Calculated properties

1. Pb4CGe3 [P-4m2], +1.5% (001) biaxial strain: MACE-MPA-0 (machine-learned potential) lowest zone-centre optic mode frequency (negative when imaginary) 31.41 1/cm
2. full-Heusler Co2TiGe, +2% (110) biaxial strain: r2SCAN lowest zone-centre optic mode frequency (negative when imaginary) 190.7 1/cm
3. FeAsS4 [C2/m]: r2SCAN+rVV10 (remark: not the ground state) lowest zone-centre optic mode frequency (negative when imaginary) 152.8 1/cm
4. Hg5S2Se2Te [I-4m2]: Stillinger-Weber (force field) lowest zone-centre optic mode frequency (negative when imaginary) 35.29 1/cm
5. PdIn2SnBi [P3m1]: HSE06 lowest zone-centre optic mode frequency (negative when imaginary) 51.37 1/cm
6. SnNi [P2_13]: r2SCAN lowest zone-centre optic mode frequency (negative when imaginary) 68.63 1/cm
7. HgBiOSe [C2]: PBEsol lowest zone-centre optic mode frequency (negative when imaginary) 22.45 1/cm, static refractive index n(0) averaged over directions 3.501
8. Ti2Mg2SrO7 [Imm2]: PBEsol lowest zone-centre optic mode frequency (negative when imaginary) -129.2 1/cm, ε∞ (isotropic average) 5.001, static refractive index n(0) averaged over directions 2.236
9. AlCu2BS4 [I-4], (001) biaxial strain, ε∥ = +1.6%, ε⊥ = 0: HISS lowest zone-centre optic mode frequency (negative when imaginary) 86.39 1/cm
10. Hf2InGa [P4/mmm]: PBEsol lowest zone-centre optic mode frequency (negative when imaginary) 79.79 1/cm
11. Co2YSiAs [I4mm]: SevenNet-l3i5 (machine-learned potential) lowest zone-centre optic mode frequency (negative when imaginary) 139.9 1/cm
12. GeSi5C5Sn [P3m1], pressurized to 10 GPa: PET-MAD-S 1.6 (machine-learned potential) lowest zone-centre optic mode frequency (negative when imaginary) 76.68 1/cm
13. W2VNb [P4/mmm]: HSE12 lowest zone-centre optic mode frequency (negative when imaginary) 101.2 1/cm
14. AgLi4Cl5 [R-3m]: HSE06 lowest zone-centre optic mode frequency (negative when imaginary) 44.05 1/cm
15. Al2In2PAs3 [P3m1], -1.2% (10-10) biaxial strain: HSE06 lowest zone-centre optic mode frequency (negative when imaginary) 42.46 1/cm
16. TiHf2Al [P4/mmm]: PBEsol lowest zone-centre optic mode frequency (negative when imaginary) 89.32 1/cm
17. Al3GaS4Se2 [Cm]: PBEsol lowest zone-centre optic mode frequency (negative when imaginary) 54.55 1/cm, ε∞ (isotropic average) 5.107, static refractive index n(0) averaged over directions 2.260
18. CoCaLiH6 [F-43m]: LDA lowest zone-centre optic mode frequency (negative when imaginary) 208.3 1/cm
19. monoclinic silver carbonate, pressurized to 7.5 GPa: MACE-MPA-0 (machine-learned potential) lowest zone-centre optic mode frequency (negative when imaginary) 23.31 1/cm
20. CdNaRbO2 [C2/m]: HSE06 lowest zone-centre optic mode frequency (negative when imaginary) 43.65 1/cm
21. KMnSe2 [I-4m2], on the lattice of KMnTe2: r2SCAN (remark: doubtful: it relaxed to a cell whose proportions differ from the given one's by over 8%) lowest zone-centre optic mode frequency (negative when imaginary) 30.48 1/cm
22. TaHf3N [Pm-3m]: MACE-MPA-0 (machine-learned potential) lowest zone-centre optic mode frequency (negative when imaginary) 70.70 1/cm
23. CsKGeCl6 [F-43m]: PET-OMat-S (machine-learned potential) lowest zone-centre optic mode frequency (negative when imaginary) 27.11 1/cm
24. B2PSb [R3m]: PBEsol lowest zone-centre optic mode frequency (negative when imaginary) 81.97 1/cm